DFT results

| Formula | Space group | Case | Method | Remark | Formation energy with Fermi level in mid gap [eV] |
|---|---|---|---|---|---|
| Ga$_{3}$AlO$_{6}$ | R-3, no. 148 | Si$_{\mathrm{Al}}$, optimal growth conditions for forming the defect | r2SCAN with HSE06 band edges | further charges may be stable | 0.00 |
| anti-ReO3 Cu$_{3}$N | - | V$_{\mathrm{N}}$, in equilibrium with the host's decomposition products | r2SCAN with HSE06 band edges | - | 0.70 |
| V$_{2}$O$_{3}$(SeO$_{4}$)$_{2}$ | C2/c, no. 15 | vanadium interstitial, in equilibrium with the host's decomposition products | r2SCAN with HSE06 band edges | - | 2.82 |
| BaSe$_{3}$ | P-42$_{1}$m, no. 113 | I$_{\mathrm{Se}}$, lattice site 4e (0.19, 0.69, 0.48), growth environment where the defect forms most readily | r2SCAN+rVV10 with HSE06 band edges | - | 1.52 |